Computed values

1. manganese cluster (n = 5) on a monolayer MoSe₂ support, lowest form found, unreacted with the surface: DFT-PBEsol (remark: the same calculation in r2SCAN+rVV10 missed its lab check; rests on an intact structure that is metastable against reacting with the surface; its magnetic state differs between methods) energy gain per atom on clustering of isolated adatoms (positive if clustering is favorable) 1.20 eV, single-atom removal energy, referenced to an isolated adatom on the surface 2.08 eV, energy released per atom on forming the adsorbed cluster from free gas-phase atoms (positive if exothermic) 2.30 eV, energy to split into supported clusters of 3 and 2 atoms 2.81 eV
2. adsorbed tungsten cluster of 3 atoms on graphene, lowest form found, unreacted with the surface: rev-vdW-DF2 (remark: the same calculation in r2SCAN+rVV10 missed its lab check) energy gain per atom on clustering of isolated adatoms (positive if clustering is favorable) 3.41 eV, single-atom removal energy, referenced to an isolated adatom on the surface 5.22 eV, E_f/atom, referenced to the bulk metal 4.62 eV, energy released per atom on forming the adsorbed cluster from free gas-phase atoms (positive if exothermic) 4.11 eV
3. a 2-atom Nb cluster on α-cristobalite SiO2(101) with 4.9 F per nm², lowest form found, unreacted with the surface: HSE06+D3(BJ)//r²SCAN+rVV10 (remark: the same calculation in r2SCAN+rVV10 missed its lab check; rests on an intact structure that is metastable against reacting with the surface; the flat form isn't level) energy gain per atom on clustering of isolated adatoms (positive if clustering is favorable) 1.90 eV, single-atom removal energy, referenced to an isolated adatom on the surface 3.79 eV, energy released per atom on forming the adsorbed cluster from free gas-phase atoms (positive if exothermic) 2.34 eV
4. Fe_2 cluster on the clean RuAl(110) surface, lowest form found, unreacted with the surface: DFT-PBEsol (remark: the same calculation in r2SCAN+rVV10 missed its lab check; its magnetic state differs between methods) energy gain per atom on clustering of isolated adatoms (positive if clustering is favorable) 0.03 eV, single-atom removal energy, referenced to an isolated adatom on the surface 0.05 eV, E_f/atom, referenced to the bulk metal 0.89 eV, energy released per atom on forming the adsorbed cluster from free gas-phase atoms (positive if exothermic) 4.77 eV
5. a 2-atom In cluster on bare TiC(100), lowest form found, unreacted with the surface: RPBE (remark: the same calculation in r2SCAN+rVV10 missed its lab check) energy gain per atom on clustering of isolated adatoms (positive if clustering is favorable) -0.01 eV, single-atom removal energy, referenced to an isolated adatom on the surface -0.01 eV, energy released per atom on forming the adsorbed cluster from free gas-phase atoms (positive if exothermic) 1.63 eV
6. Fe_3 cluster on the clean wurtzite ZnO(101̄0) surface, lowest form found, unreacted with the surface: r²SCAN+rVV10 (remark: this method missed its lab check; rests on an intact structure that is metastable against reacting with the surface) energy gain per atom on clustering of isolated adatoms (positive if clustering is favorable) 0.41 eV, single-atom removal energy, referenced to an isolated adatom on the surface 0.70 eV, E_f/atom, referenced to the bulk metal 1.84 eV, energy released per atom on forming the adsorbed cluster from free gas-phase atoms (positive if exothermic) 3.04 eV
7. 6-atom Fe cluster on the Rh(111) surface, lowest form found, unreacted with the surface: RPBE (remark: the same calculation in r2SCAN+rVV10 missed its lab check) energy gain per atom on clustering of isolated adatoms (positive if clustering is favorable) 0.27 eV, single-atom removal energy, referenced to an isolated adatom on the surface 0.36 eV, E_f/atom, referenced to the bulk metal 0.43 eV, energy released per atom on forming the adsorbed cluster from free gas-phase atoms (positive if exothermic) 3.83 eV, energy to split into supported clusters of 4 and 2 atoms 0.64 eV, energy to split into supported clusters of 3 and 3 atoms 0.60 eV
8. clean m-HfO₂(1̄11) surface with an adsorbed Mg_4 cluster, lowest form found, unreacted with the surface: rev-vdW-DF2 (remark: the same calculation in r2SCAN+rVV10 missed its lab check; rests on an intact structure that is metastable against reacting with the surface; the flat form isn't level) energy gain per atom on clustering of isolated adatoms (positive if clustering is favorable) 0.17 eV, single-atom removal energy, referenced to an isolated adatom on the surface 0.21 eV
9. 5-atom Bi cluster on the Ir(111) surface, lowest form found, unreacted with the surface: r²SCAN+rVV10 (remark: this method missed its lab check; a larger cell may hold a lower, longer shape) energy gain per atom on clustering of isolated adatoms (positive if clustering is favorable) -0.17 eV, single-atom removal energy, referenced to an isolated adatom on the surface -0.28 eV, energy released per atom on forming the adsorbed cluster from free gas-phase atoms (positive if exothermic) 4.22 eV, energy to split into supported clusters of 3 and 2 atoms -0.47 eV
10. a 3-atom Zn cluster on bare θ-TaN(0001), ending in Ta, lowest form found, unreacted with the surface: RPBE (remark: the same calculation in r2SCAN+rVV10 missed its lab check) energy gain per atom on clustering of isolated adatoms (positive if clustering is favorable) -0.05 eV, single-atom removal energy, referenced to an isolated adatom on the surface -0.03 eV, E_f/atom, referenced to the bulk metal -0.61 eV, energy released per atom on forming the adsorbed cluster from free gas-phase atoms (positive if exothermic) 1.35 eV